We ran HSE on the (100) surface of La2Pd2Cu in Immm (4.5 Å film) and found that its electron work function is 2.85 eV.
We ran HSE06+D3 on a 2D sheet of Al1 Cl6 In1 in #5 (4L) and found that its cleavage energy is 0.14 J m-2.
When an Ir1 Si2 Ti2(010) slab in #12 (t_film = 5.8 Å) is calculated with r²SCAN, the electron work function is 4.50 eV.
When an Ag4 Zn3(100) slab in #139 (t_film = 7.6 Å) is calculated with HSE, the electronic density of states near the Fermi level (within about 0.2 eV) is 0.288 states/eV per atom.
When YCu3Se3 in R-3 is calculated with HSE, the computed largest gap near EF is 1.990 eV and the computed ε(lowest unoccupied) − ε(highest occupied) is 1.990 eV. As measured, YCu3Se3 (trigonal, P-3) has a band gap of 0.88 eV (thermal gap from conductivity).
We ran HSE on the (10-10) surface of Sc3RuGa2Al3 in P-62m (5.7 Å film) and found that its electronic density of states near the Fermi level (within about 0.2 eV) is 0.834 states/eV per atom.
We ran r2SCAN+D3(BJ) on an In2 Pd4 Ti3(10-10) slab in #164 (t_film = 7.7 Å) and found that its electronic density of states near the Fermi level (within about 0.2 eV) is 0.772 states/eV per atom, its spin polarisation in the vicinity of the Fermi level is -3.57 % and its maximum site-projected spin moment is 0.888 μB.
We ran r²SCAN on chromium at the ruthenium position (CrRu) in La1 O6 Ru1 Sb1 in #149 (substituted fraction x = 1/6) and found that its a-axis length is 5.257 Å, its c is 5.190 Å, its doped-site bond distance d_avg, averaged over the 6 nearest neighbours is 2.000 Å and its relative change in volume per atom is -0.441 %.
We ran mBEEF on chlorine at the sulfur position (ClS) (4-fold site) in La1 Ni1 S3 Sc1 in #11 (substituted fraction x = 1/12) (remark: doubtful: it includes the strain energy of another functional's geometry) and found that its ΔE_sub is 0.45 eV.
We ran HSE on copper at the palladium position (CuPd) in δ-Pd2Al3 (substituted fraction x = 1/18) (remark: doubtful: it includes the strain energy of another functional's geometry) and found that its ΔE_sub is 1.65 eV.
We ran HSE on Ga3 Ni2 Ru1 in #123 (remark: doubtful: it includes the strain energy of another functional's geometry) and found that its heat of formation is -0.48 eV per atom.
We ran PBEsol+D3(BJ) on bismuth selenoiodide (BiSeI) in #11 and found that its electron band mass is 0.23 mₑ.